DFT results

formula & symmetry & case & method & remark & result \\
\hline
wurtzite GaN with Zn on 16.7% of the cation sites and Hf on 16.7% of the cation sites & - & stress-free, one quasi-random Ga32Zn8Hf8N48 cell, uniform polarization reversal through the layered hexagonal structure & r²SCAN+rVV10 & - & anion switching displacement relative to the cations (mean) 1.236 Å; effective charge of an anion over its travel -2.98 e \\
adlayer of NO on Si-terminated IrSi(011) (axes b < a < c) & - & 1.57 nm² of surface per periodic cell & optB88-vdW//rev-vdW-DF2 & not checked against measurements; the program warned about an electronic state & adsorption energy per adsorbate averaged over the adlayer, 10.2 per square nanometre, negative if bound -1.29 eV \\
subsurface interstitial P under the Si-terminated tetragonal MoSi2(112) surface & - & 1.2 P atoms/nm², most stable site 2.15 to 4.3 Å deep & RPBE on rescaled rev-vdW-DF2 geometries & the same calculation in rev-vdW-DF2 missed its lab check on pure metals; metastable, as a structure with a displaced host atom lies over 1 eV lower & incorporation energy of P with μ_P = E(PH3) − 3/2 E(H2) (gas-phase molecules, negative when exothermic) 5.12 eV; energy relative to the P adatom 5.82 eV \\
the gas-phase reaction SnMe3Et → SnMe2Et + Me & - & - & PBE0-D3(BJ) & - & BDE_298 283.4 kJ mol⁻¹; ΔS of reaction at T = 298 K and p = 1 bar 156 J/(mol K) \\
Rh(PF3) + PF3⁺ product channel in the gas-phase dissociation of Rh(PF3)2⁺ & - & - & ωB97M-V//ωB97X-D3(BJ) & not checked against measurements & 0 K dissociation energy 5.19 eV \\
initially unpassivated, dimerized germanium (100) in the buckled p(2×2) structure, after taking up 0.8 HCl per nm² by adsorption & - & reaction HCl(g) → HCl(surface, split or whole), simulation cell with a 1.28 nm² cross-section parallel to the surface & HSE06//r²SCAN+rVV10 & r2SCAN+rVV10 missed its lab check on metals & mean energy change of the reaction on going from zero to this coverage -1.74 eV \\
O interstitial in 1:3:6 (In:Ga:Zn) amorphous In-Ga-Zn oxide & - & site whose q = 0 optimized structure is a peroxide, cation distances 1.92 Å (Ga) and 2.23 Å (Zn) for one O, 1.92 and 1.94 Å (both Ga) for the other & DD-PBE0 & a learned potential made the glass; not checked against measurements, and a related check on crystals missed; a single hole may be bound too weakly; one site in one model; a lower form of another sort isn't counted & E_CBM - E(0/-) 1.13 eV; E_CBM - E(-/2-) 2.27 eV; E(0/-) - E_VBM 2.67 eV; E(-/2-) - E_VBM 1.53 eV \\
InGaZnO4 in a low-density amorphous state at 5.53 g/cm³ & - & O atom (bonded to 3 In and 1 Ga; 2.74 Å from the defect) at an O vacancy (charge 0; the missing O was bonded to 2 In, 1 Ga and 1 Zn; nearest metals Zn at 1.5 Å, Ga at 1.6 Å, In at 2.3 Å, In at 2.6 Å and Zn at 3.8 Å) & LAK on r²SCAN geometries & such values missed their lab check; a learned potential made the glass & ¹⁷O quadrupole coupling constant (C_Q) -2.55 MHz \\
gas-phase dissociative electron attachment e⁻ + SnMe3(OAc) → SnMe2(OAc)⁻ (rearranged) + CH3 & - & - & PBE0-D3(BJ)//ωB97X-D3(BJ) & not checked against measurements & thermochemical threshold E_th(0 K) 0.77 eV \\
SiHCl3* → SiHCl2* + Cl* on Co/Si-terminated CoSi2(110) & - & - & RPBE//rev-vdW-DF2 & it probably has a faster way to split & transition-state energy relative to the gas-phase reactant 0.92 eV \\
gallium arsenide & - & vacancy–H complex (v_As–H_i), charge -1, spin 1/2, about C1 symmetry, nucleus: As with 4 Ga at 2.44 to 2.49 Å, 2.49 Å from the atom with the most spin & r²SCAN on HSE06 geometries & this charge is never the stable one; the isotropic part lacks core polarization; in a test radical the isotropic part was over 25% off the all-electron value & A_iso(⁷⁵As) 168 MHz; b(⁷⁵As) (anisotropic hf term, A∥ = a + 2b) 24.1 MHz \\
otherwise H-covered Si(110) & - & reaction Ga(CH3)3(g) → Ga(CH3)2* + CH3* (dissociative adsorption) at two bonded surface atoms (bare Si and bare Si), 1.25 nm² cell & HSE06-D3(BJ)//r²SCAN+rVV10 with a ωB97M-V cluster correction & not checked against measurements & precursor-state adsorption energy before reaction (negative = bound) -0.71 eV; overall reaction energy, from the separated reactants to the product -2.92 eV \\
monoclinic zirconia & - & Te at the O position (Te_O), ground-state configuration in each charge state & HSE06 & the supercell may bias an open shell's anisotropy; not checked against measurements & ∂E^f/∂ε_biax, (001) plane, tensile ε > 0, q = -1, E_F = VBM -495 meV/%; strain derivative of the defect formation energy under uniaxial tension along [100], charge state -1, Fermi level at the VBM -111 meV/% \\
In-Ga-Zn oxide (amorphous, 4:2:3 metal atomic ratio) & - & O atom (bonded to 1 In and 2 Ga; 2.75 Å from the defect) at interstitial H (charge -1; as a hydroxyl; nearest metals Ga at 2.2 Å, Zn at 2.2 Å, Ga at 2.5 Å, Zn at 2.6 Å and In at 3.1 Å) & r2SCAN & such values missed their lab check; a learned potential made the glass; metals trap two of the electrons, and in HSE06 such forms are almost never as stable as charge +1; includes a lasting rearrangement of the glass & ¹⁷O quadrupole coupling constant (C_Q) 4.37 MHz; η_Q 0.28 \\
Al5Mo & R-3c, no. 167 & - & RPBE + Boltzmann transport & the same calculation in r2SCAN missed its lab check & phonon-limited electrical resistivity along a at 673 K 52.0 micro-ohm cm; phonon-limited electrical resistivity along c at 673 K 51.6 micro-ohm cm; ρ_ph,avg at 673 K (average over directions) 51.8 micro-ohm cm \\
bare Mo(110) & - & bis(ethylbenzene)molybdenum adsorbed on a full inhibitor layer of (dimethylamino)trimethylsilane (bound by SiMe3(NMe2) → SiC5H14N* + ½ H2; 2.0 per nm²), less one molecule per cell,, 1.54 nm² cell & transition-state theory on rev-vdW-DF2//r²SCAN+rVV10 & not checked against measurements; a structure isn't fully relaxed; with estimated vibrations & Arrhenius activation energy E_a,des for desorption of the intact molecule, T = 250 °C 3.05 eV; log10(k_des/s⁻¹) for molecular desorption at 150 °C -17.3; log10(k_des/s⁻¹) for molecular desorption at 250 °C -10.3; log10(k_des/s⁻¹) for molecular desorption at 350 °C -5.6 \\